{"formula": "MoMnSb2", "sg": "Pmc2_1, orthorhombic", "xc": "r²SCAN+rVV10", "ρ [g cm⁻³]": 8.33, "energy relative to competing phases [meV atom⁻¹]": 112, "cohesive energy [eV per atom]": 3.78, "N(E_F) [per eV per atom]": 0.32}
{"formula": "Nb2Ni3P4", "sg": "P2_1/m, monoclinic", "xc": "r²SCAN+rVV10", "ρ [g cm⁻³]": 6.54, "energy relative to competing phases [meV atom⁻¹]": 35, "cohesive energy [eV per atom]": 5.49, "N(E_F) [per eV per atom]": 0.53}
{"formula": "NiFe2O4", "sg": "C2/m", "experimental value": "NiFe2O4 (trevorite, Fd-3m): density = 5.35 g/cm³", "xc": "r²SCAN+U", "ρ [g cm⁻³]": 5.36, "energy relative to competing phases [meV atom⁻¹]": 34}
{"formula": "VFe4Co3Be16", "sg": "P-43m, cubic", "xc": "r2SCAN", "ρ [g cm⁻³]": 4.74, "energy relative to competing phases [meV atom⁻¹]": 16, "cohesive energy [eV per atom]": 4.32, "N(E_F) [per eV per atom]": 0.36}
{"formula": "HfSi6", "sg": "Cmmm", "xc": "r2SCAN", "ρ [g cm⁻³]": 4.44, "energy relative to competing phases [meV atom⁻¹]": 356, "cohesive energy [eV per atom]": 4.80, "N(E_F) [per eV per atom]": 0.47}
{"formula": "PbF2", "sg": "I4/mmm, tetragonal", "experimental value": "PbF2 (phase not stated): density = 8.24 g/cm³ (298 K), cohesive energy = 244.2 kcal/mol (experimental atomization energy per formula unit)", "xc": "r2SCAN", "ρ [g cm⁻³]": 9.27, "energy relative to competing phases [meV atom⁻¹]": 212, "cohesive energy [eV per atom]": 3.87}
{"formula": "SbC2N2F5", "sg": "Cmcm, orthorhombic", "xc": "r²SCAN+rVV10", "ρ [g cm⁻³]": 2.83, "energy relative to competing phases [meV atom⁻¹]": 334, "cohesive energy [eV per atom]": 4.42}
{"formula": "Cr2CoGa", "sg": "P42/mmc", "xc": "r2SCAN", "ρ [g cm⁻³]": 7.43, "energy relative to competing phases [meV atom⁻¹]": 92, "cohesive energy [eV per atom]": 3.64, "N(E_F) [per eV per atom]": 0.52}
{"formula": "InBS3", "sg": "C2/c, monoclinic", "xc": "r²SCAN+rVV10", "ρ [g cm⁻³]": 4.03, "energy relative to competing phases [meV atom⁻¹]": 96, "cohesive energy [eV per atom]": 4.17}
{"formula": "Co10Be11Al5", "sg": "P4/mmm, tetragonal", "xc": "r2SCAN", "ρ [g cm⁻³]": 5.55, "energy relative to competing phases [meV atom⁻¹]": 44, "cohesive energy [eV per atom]": 4.41, "N(E_F) [per eV per atom]": 0.23}
{"formula": "MnPdZn", "sg": "P4/mmm, tetragonal", "xc": "r2SCAN", "ρ [g cm⁻³]": 8.79, "energy relative to competing phases [meV atom⁻¹]": 42, "cohesive energy [eV per atom]": 3.32, "N(E_F) [per eV per atom]": 0.39}
{"formula": "AlSbSiO6", "sg": "P3, trigonal", "xc": "r²SCAN+rVV10", "ρ [g cm⁻³]": 4.38, "energy relative to competing phases [meV atom⁻¹]": 76, "cohesive energy [eV per atom]": 5.69}
{"formula": "Sc4Ni2In3Si", "sg": "Pmc21", "xc": "r2SCAN", "ρ [g cm⁻³]": 5.81, "energy relative to competing phases [meV atom⁻¹]": 77, "cohesive energy [eV per atom]": 4.32, "N(E_F) [per eV per atom]": 0.59}
{"formula": "Y3Cu4", "sg": "R-3, rhombohedral", "xc": "r2SCAN", "ρ [g cm⁻³]": 6.27, "energy relative to competing phases [meV atom⁻¹]": 66, "cohesive energy [eV per atom]": 4.17, "N(E_F) [per eV per atom]": 0.53}
{"formula": "BiSb", "sg": "C2/m, monoclinic", "experimental value": "BiSb (R-3m): density = 8.392 g/cm³ (284.15 K, specific gravity of Bi-Sb alloy)", "xc": "r²SCAN+rVV10", "ρ [g cm⁻³]": 8.18, "energy relative to competing phases [meV atom⁻¹]": 48, "cohesive energy [eV per atom]": 2.64, "N(E_F) [per eV per atom]": 0.12}
{"formula": "Mn2Au2Te", "sg": "P4/nmm, tetragonal", "xc": "r²SCAN+rVV10", "ρ [g cm⁻³]": 9.69, "energy relative to competing phases [meV atom⁻¹]": 214, "cohesive energy [eV per atom]": 3.60, "N(E_F) [per eV per atom]": 0.30}
{"formula": "Hg2MnF6", "sg": "P21/c", "xc": "r²SCAN+U+rVV10", "ρ [g cm⁻³]": 7.80, "energy relative to competing phases [meV atom⁻¹]": 22}
{"formula": "TiTaN2", "sg": "R-3m", "xc": "r2SCAN", "ρ [g cm⁻³]": 10.58, "energy relative to competing phases [meV atom⁻¹]": 157, "cohesive energy [eV per atom]": 7.05, "N(E_F) [per eV per atom]": 0.41}
{"formula": "Sr3Fe2B4C4AsP", "sg": "Aea2, orthorhombic", "xc": "r2SCAN", "ρ [g cm⁻³]": 4.51, "cohesive energy [eV per atom]": 5.58, "N(E_F) [per eV per atom]": 0.047}
{"formula": "GaTiN", "sg": "R-3m, rhombohedral", "xc": "r2SCAN", "ρ [g cm⁻³]": 5.08, "energy relative to competing phases [meV atom⁻¹]": 365, "cohesive energy [eV per atom]": 5.03, "N(E_F) [per eV per atom]": 0.30}
{"formula": "Mn2SiTeF6", "sg": "C2, monoclinic", "xc": "r²SCAN+U", "ρ [g cm⁻³]": 3.71}
{"formula": "WNiCu2", "sg": "P-3, trigonal", "xc": "r2SCAN", "ρ [g cm⁻³]": 12.40, "energy relative to competing phases [meV atom⁻¹]": 73, "cohesive energy [eV per atom]": 5.05, "N(E_F) [per eV per atom]": 0.50}
{"formula": "Fe3Cu5", "sg": "C2/m, monoclinic", "xc": "r2SCAN", "ρ [g cm⁻³]": 8.67, "energy relative to competing phases [meV atom⁻¹]": 22, "cohesive energy [eV per atom]": 4.16, "N(E_F) [per eV per atom]": 0.43}
{"formula": "Cu2Hg2O5", "sg": "P2/c", "xc": "r²SCAN+rVV10", "ρ [g cm⁻³]": 7.96, "energy relative to competing phases [meV atom⁻¹]": 161, "cohesive energy [eV per atom]": 3.09}